DFT results

A15 Nb₃Rh, arsenic dopant on a rhodium site (As_Rh), 1 out of 8 by r²SCAN -> density of states within about 0.4 eV of the Fermi level 0.802 states/eV per atom